First-principles data

HSE06 run on rhombohedral Ca4N2ClI(11-20) (R-3m), 9.2 Å thick film finished: valence band maximum below the vacuum level = 3.78 eV
mBEEF run on tetragonal Nb3B2 (P4/mbm) finished: average volume per atom = 12.5 Å³/atom
rVV10 run on monoclinic AgSeO3 (P21/m) finished: formation enthalpy = -0.53 eV per atom
r2SCAN run on monoclinic Co2MgCa2 (C2/m) (remark: doubtful: it relaxed to a cell whose proportions differ from the given one's by over 8%) finished: polycrystalline P-wave velocity = 4.914 km/s, polycrystalline transverse sound velocity = 2.818 km/s, elastic Debye temperature θD = 333.7 K
PBEsol run on orthorhombic Al6Ni5Pt (Pmmm) finished: density of electronic states g(E) within roughly 0.4 eV on either side of the Fermi level = 0.426 states/eV per atom
PBEsol run on monoclinic Sn2Pb3Se2Te3(100) (C2/m), 12.7 Å thick film finished: surface energy per unit area = 0.44 J/m^2
PBEsol run on MgCrPd6 (P4/mmm), neutral Pd vacancy (next to 4 Cr and 8 Pd), 32-atom cell, from the pure elements finished: defect formation enthalpy ΔHf = 1.57 eV
r2SCAN run on rhombohedral Ga2InLa4(10-11) (R-3m), 8.9 Å thick film finished: surface energy per unit area = 0.83 J/m^2
PBEsol run on MgAgInSe2S (Cm) finished: formation enthalpy = -0.66 eV per atom
BEEF-vdW run on trigonal In7Mg2 (P-31m) (remark: doubtful: it includes the strain energy of another functional's geometry) finished: formation enthalpy = 0.01 eV per atom
vdW-DF2 run on rhombohedral InTe (R-3m), 2D slab, thickness of 3 layers finished: electron affinity χ = 5.25 eV
MGGAC run on TlGaO2 (C2/m), Si substituting for Ga, 1 in 6 finished: calculated largest energy gap near the Fermi level = 1.038 eV, calculated electronic gap between occupied and empty levels = 0.000 eV
HISS+SOC run on ordered Mg0.5Hg0.5S, thin (010)-oriented layer, ≈9-Å-thick layer with the outermost Hg substituted by Pb, indices in the ordered crystal's lattice basis finished: calculated band-gap energy = 2.53 eV
PET-OMat-S (machine-learned potential) run on ZnCuCr4Se8 (F-43m) finished: formation enthalpy = -0.54 eV per atom
SevenNet-l3i5+D3(BJ) (machine-learned potential) run on rhombohedral CdCl2 (R-3m), 2D slab, number of layers: 1 finished: energy of cleavage = 0.20 J/m^2
PBEsol+DMFT run on orthorhombic Ga6Fe6Hf (Immm) finished: maximum long-time d-shell magnetic moment in the paramagnetic phase = 1.469 μB, largest instantaneous d-shell moment m_inst = 2.174 μB